Simulation summary

At the GGA-PBEsol level, hcp-Ru STGB (11$\bar{2}$3)[1$\bar{1}$00] with C solute (one solute atom per 0.83 nm²) (remark: the same calculation in r2SCAN missed its lab check) shows a segregation energy from an interstitial site in bulk Ru (negative if bound) (most stable site) of -1.27 eV.

According to RPBE//r2SCAN+rVV10, the reaction SiH3* + H* → SiH2* + H2(g) (elimination from an adsorbed fragment; the group's H leaves with the other site's H) at two bonded surface atoms (Ge-SiH3 and Ge-H) on Si(110) surface with all other surface sites capped by H (1.25 nm² cell) (remark: not checked against measurements; may be too high, as the path was followed without spin; the path's product lies well above the lowest) has a reverse barrier (from the adsorbed products) of 0.45 eV.

According to r2SCAN + T-matrix and Boltzmann transport, a substitutional tin impurity at the indium site (Sn$_\text{In}$) in indium gallium zinc oxide (space group R3m, No. 160) (ordered model, charge +1, no free-carrier scattering, 1e20 defects/cm³) (remark: this method missed its lab check on dopants that give free carriers; the real, disordered material conducts heat much less well) has a mean phonon-defect scattering rate from the mass change alone (0.5 THz) of 1.8e-05 ns⁻¹, a mean phonon-defect scattering rate from the mass change alone (1 THz) of 0.00028 ns⁻¹, a mean phonon-defect scattering rate from the mass change alone (1.5 THz) of 0.0017 ns⁻¹, a mean phonon-defect scattering rate from the mass change alone (2 THz) of 0.0057 ns⁻¹, a mean phonon-defect scattering rate from the mass change alone (3 THz) of 0.47 ns⁻¹ and a mean phonon-defect scattering rate from the mass change alone (4 THz) of 0.14 ns⁻¹.

According to r2SCAN+rVV10, the etch step (*Si)2(*SiCl)SiCl → (*Si)2SiCl2 + *Si (Cl moving from its neighbour; once the site has reacted with 1 Cl2) on unpassivated Si(100) surface, p(2×2) reconstruction with buckled dimers (1.18 nm² cell) (remark: the product is barely a minimum) has a zero-point correction to the reaction energy of -0.03 eV.

According to r2SCAN+rVV10, interstitial nitrogen (N$_\text{i}$) in ordered In$_{0.75}$Al$_{0.25}$As (space group P$\bar{4}$3m, No. 215) (an ordered alloy) has a distance from the N atom to its nearest neighbour, Al (charge +1) of 1.78 Å, a distance from the N atom to its nearest neighbour, Al (charge 0) of 1.80 Å and a distance from the N atom to its nearest neighbour, Al (charge -1) of 1.77 Å.

According to PBE0-D3(BJ)//ωB97M-V, the gas-phase reaction Ir(MeCp)(cod) + NH3 → Ir(NH2)(cod) + MeCpH (cod: 1,5-cyclooctadiene) (remark: not checked against measurements; the saddle lies below the separated products; the barrier from the reactants' complex may be much higher) has an activation enthalpy at 298 K (one step, from separated reactants) of 125.4 kJ/mol.

According to HISS, a substitutional iridium impurity at the silicon site (Ir$_\text{Si}$) in low quartz (silica) (net spin 3 μB at charge 0 and 2 μB at charge -1, in a metastable form at charge -1) has a mass-weighted displacement ΔQ between the charge states (0/-1) of 3.53 amu^½ Å and a largest displacement of an atom between the charge states (0/-1) of 0.42 Å.

At the RPBE level, N at the Σ5 (001) twist grain boundary in fcc Ir (one solute atom per 0.74 nm²) (remark: only its sign in r2SCAN was checked against measurements) shows a Rice-Wang change in the work of separation per solute atom (negative if embrittling) (solute at its most stable site on either fracture surface) of -2.08 eV.

According to r²SCAN, a substitutional niobium impurity at the magnesium site (Nb$_\text{Mg}$) in magnesium oxide (space group Fm$\bar{3}$m, No. 225) (charge +3) has a distance from Nb to O (the 6 nearest O) of 1.99 Å and a stretching force constant between Nb and O (the 6 nearest O) of 8.7 eV/Å².

At the DD-PBE0 level, N_O in a-Ga$_{2}$O$_{3}$ (at an O site originally bonded to Ga at 1.82 Å, Ga at 1.91 Å, Ga at 1.95 Å) (remark: a learned potential made the glass; not checked against measurements, and a related check on crystals missed; a single hole may be bound too weakly; one site in one model) shows a transition level below conduction band (+1/0) of 2.19 eV, a transition level below conduction band (0/-1) of 1.76 eV, a transition level above valence band (+1/0) of 2.78 eV and a transition level above valence band (0/-1) of 3.21 eV.

According to r²SCAN, an In atom (bonded to 5 O; to 6 O without the defect; 2.87 Å from the defect) at interstitial H (charge -1; as a hydroxyl; nearest metals In at 2.3 Å, Zn at 2.5 Å, In at 2.6 Å, Zn at 2.8 Å and In at 2.9 Å) in amorphous In-Ga-Zn oxide (In:Ga:Zn = 4:2:3) (remark: such values missed their lab check, which had only other elements; a learned potential made the glass; metals trap two of the electrons, and in HSE06 such forms are almost never as stable as charge +1; includes a lasting rearrangement of the glass) has a quadrupole coupling C_Q of ¹¹⁵In of 149 MHz and a field-gradient asymmetry η of 0.81.

According to r2SCAN+rVV10, HfO$_{2}$ (polar orthorhombic, Pca2_1) co-doped with Gd on 6.25% and Ti on 3.12% of cation sites, with charge-compensating vacancies on 1.56% of the O sublattice (stress-free, one quasi-random Hf29Gd2TiO63 cell, uniform polarization reversal with oxygen crossing the cation planes, through Pbcm) (remark: 4f levels left out) has a volume per cation site (at the transition state) of 32.97 Å³ and a computed band gap (at the transition state) of 3.19 eV.

At the HSE06-D3(BJ)//r2SCAN+rVV10 level, the reaction Al* + 3 F* + NH3(g) → AlF3(NH3)(g) at the added Al atom (originally bonded to 5 F) on α-AlF$_{3}$(01$\bar{1}$2) + 1 AlF$_{3}$ (1.92 nm² cell) (remark: not checked against measurements) shows an overall reaction energy per atom removed of 1.37 eV.

At the PBE0-D3(BJ)//ωB97X-D3(BJ) level, the gas-phase ion-pair formation e⁻ + SiF3Br → SiF2Br⁺ + F⁻ + e⁻ (remark: not checked against measurements) shows a thermochemical threshold energy at 0 K of 11.82 eV.

At the r2SCAN with a full core hole level, an O atom (neighbours Ga at 1.85 Å (which has 5 O), In at 2.08 Å (6 O), In at 2.13 Å (6 O)) in amorphous 2:1:1 indium-gallium-zinc oxide (defect-free, quenched sample 2, 1 eV broadening, energy scale calibrated to ZnO's measured peak) (remark: not checked against measurements; a learned potential made the glass) shows a peak cross-section of the O K-edge absorption (1st of 3 peaks) of 1.10 Mb, a peak cross-section of the O K-edge absorption (2nd of 3 peaks) of 0.79 Mb and a peak cross-section of the O K-edge absorption (3rd of 3 peaks) of 0.81 Mb.

At the rev-vdW-DF2 level, the reaction SiF3CH3* → CH3* + SiF3* on Si-terminated tetragonal MoSi2(112) shows a C-Si distance in the transition state (breaking bond) of 2.23 Å, a magnitude of the transition state's imaginary frequency (rigid slab) of 392 cm-1, a net Bader charge on the adsorbate in the transition state of -0.33 e and a zero-point correction to the forward barrier of -0.05 eV.

At the optB88-vdW//r2SCAN+rVV10 level, tricarbonyl(2,3-dimethylbutadiene)ruthenium adsorbed on clean Pt(111) (1.07 nm² cell) (remark: not checked against measurements; its electronic state is in doubt; the adsorbed molecule has a nearly broken bond) shows a molecular adsorption energy (negative if bound) of -2.44 eV.

At the RPBE//rev-vdW-DF2 level, chain-C6 adsorbed on Al/Ni-terminated NiAl(110) (chain-C6: a chain of bare carbon atoms) (remark: the same calculation in rev-vdW-DF2 missed its lab check) shows a formation energy (against CH4(g) and H2(g)) of 13.25 eV.

According to r2SCAN+rVV10, wurtzite ZnO with Ca on 25% of the cation sites ((0001) film at -3% biaxial strain, one quasi-random Zn36Ca12O48 cell) (remark: not checked against measurements) has a longitudinal sound speed along c at open circuit of 6.40 km/s.

At the r²SCAN level, host O atom near the interface of a-Al$_{2}$O$_{3}$ on a-InGaZn$_{4}$O$_{7}$ (1.4 Å into the amorphous InGaZn4O7 from interface 2, total charge +1, reaction: O-H → H on another O, sought towards the channel's middle) (remark: one path at one site in one model; not checked against measurements) shows a forward barrier of 0.17 eV, a reverse barrier of 0.70 eV and a reaction energy (final less initial state) of -0.52 eV.

According to PBEsol on rescaled r2SCAN geometries, a freestanding 1.84 nm (110) film of copper dialuminide (space group I4/mcm, No. 140) (17 atomic layers, both faces Al-terminated and cut 1.35 Å above the next Al layer, with 4.9 F atoms/nm² adsorbed in an ordered layer on the top face) (remark: this method missed its lab check on elements' work functions) has a work function (mean of the top and bottom faces) of 4.34 eV.

At the DLPNO-CCSD(T)/CBS//B3LYP-D4 plus ωB97M-V/SMD solvation level, HF-assisted hydrolysis of the Si–N bond in the silicon nitride cluster model SiF$_{3}$-NHSiH$_{3}$ in aqueous solution (3 further explicit waters, etchant at 1 mol/L, an alternative to the lowest path found, associative path) (remark: this method missed its lab check; rough, as a constrained structure stands in for a saddle; ωB97M-V's Si-N barriers are far below those from measured etch rates) shows a Gibbs energy barrier at 25 °C (largest rise from the reactants or any minimum reached first) of 74.6 kJ/mol.

According to r2SCAN ΔSCF on r2SCAN+rVV10 geometries, a surface O atom (bonded to H and 2 Hf; donating an H bond to O; level with the adsorbate-free surface's top heavy atom) beside reacted acetylacetone (enol) (split into C5H7O2 (on Hf) and H (on O)) on pristine (001) facet of m-HfO$_{2}$ (coverage 0.95 per nm²) (remark: its lab check passed, but had no case like this; the surface is metastable, as it has a lower form; other products may be lower) has a core-level O 1s binding energy (from the vacuum level of the adsorbate-free surface, calibrated to one measured line) of 537.40 eV, a core-level O 1s binding-energy shift (relative to the substrate's own line) of 1.35 eV, an initial-state part of the O 1s shift (relative to the substrate's own line) of 0.47 eV and a final-state (screening) part of the O 1s shift (relative to the substrate's own line) of 0.88 eV.

At the r2SCAN-D4//ωB97X-D3(BJ) level, the ZnF + Br⁻ channel of DEA to gaseous ZnFBr (remark: not checked against measurements) shows a thermochemical threshold energy at 0 K of 0.52 eV.